Computed values

InGa2AlO6 in R3, rhombohedral, -1.5% equibiaxial strain in (0001)
functional: DFT (LDA)
calculated Eg (direct): 2.611 eV

InCuO in Cmme
functional: PW91
volume: 18.0 Å3/atom

Nb6CoCu in Pm-3, cubic, with the lattice vectors of Mo6CoCu
functional: WC
calculated VBM–CBM gap: 0.00 eV

CuNi5O8 in R-3m
functional: DFT-r2SCAN
maximum atom-resolved spin moment: 1.750 Bohr magnetons

brucite (MgH2O2)
functional: DFT (LDA)
electron effective mass m*: 0.43 m0

Ga4Se3S in P3m1, trigonal
functional: PBE+D3(BJ)
volume: 23.8 Å3/atom

GeTe in P63mc
functional: PET-OMat-S (machine-learned potential)
remark: doubtful: it includes the strain energy of another functional's geometry
energy relative to the rock-salt phase: 92.94 meV/atom

TiReS3Se in P3m1, trigonal
functional: PBE+D3(BJ)
formation energy per atom: -0.76 eV per atom